Computed values

CaSc2Te4 (space group C2/m), temperature: 300 / r²SCAN+rVV10 / lattice thermal conductivity in its best direction at 300 K by the Boltzmann equation in r2SCAN 5.06 W/(m K) / mean lattice thermal conductivity with one isotope of each element at 300 K by the Boltzmann equation in r2SCAN 3.75 W/(m K) / share of the heat-carrying phonons' scattering that is by four-phonon collisions at 300 K by the Boltzmann equation in r2SCAN 6.1 % / free path beyond which half of the heat is carried at 300 K by the Boltzmann equation in r2SCAN 39.7 nm / lattice thermal conductivity along a at 300 K by the Boltzmann equation in r2SCAN 2.26 W/(m K) / lattice thermal conductivity along b at 300 K by the Boltzmann equation in r2SCAN 5.06 W/(m K)
MnNi6As (space group P4/mmm) / r²SCAN+rVV10 / net moment 0.87 μB/atom
MgTa2O6 (space group P42/mnm) / DFT-r2SCAN / density 7.81 g/cm³ / energy above competing phases 6 meV/atom / cohesive energy 6.99 eV/atom
Y4C2F (space group R-3m), temperature: 300 / Boltzmann equation in the hybrid HSE06+D3 (remark: without scattering by electrons; metallic, and in good metals electrons carry most of the heat; the lattice part leaves out scattering by electrons, so may be too high) / mean lattice thermal conductivity in HSE06 at 300 K 4.27 W/(m K) / lattice thermal conductivity in its worst direction at 300 K by the Boltzmann equation in HSE06 1.45 W/(m K) / ratio of the best direction's lattice thermal conductivity to the worst's at 300 K by the Boltzmann equation in HSE06 3.91
Mg3HgTe4 (space group R3m) / r²SCAN+rVV10 / calculated band gap 1.08 eV
SrCu2O3 (space group Cmmm) / r²SCAN+U (remark: without scattering by spins) / lattice thermal conductivity along a at 300 K by the Boltzmann equation in r2SCAN+U 12.26 W/(m K) / lattice thermal conductivity along b at 300 K by the Boltzmann equation in r2SCAN+U 8.42 W/(m K) / lattice thermal conductivity along c at 300 K by the Boltzmann equation in r2SCAN+U 4.60 W/(m K) / lattice thermal conductivity in its best direction at 300 K by the Boltzmann equation in r2SCAN+U 12.26 W/(m K) / mean lattice thermal conductivity with one isotope of each element at 300 K by the Boltzmann equation in r2SCAN+U 8.48 W/(m K)
Rb2Sn3O7 (space group Pnma), (001) surface / DFT-r2SCAN / surface energy 0.67 J/m2
Nb2O3 (niobium(III) oxide) (space group C2/c) / DFT-r2SCAN / net moment 0.00 μB/atom
Hf6Fe16Si7 (space group Fm-3m) / DFT-r2SCAN / energy of formation -0.41 eV/atom
BaV2O6 (space group Pbcn) / perturbation theory (r²SCAN) / electronic permittivity, as AMSET was given it 4.7
SrPtSi(211) surface (space group P213) / r²SCAN+rVV10 / surface energy 1.35 J/m2
Sn5Se7 (space group C2/m) / DFT-r2SCAN / volume 27.6 Å³/atom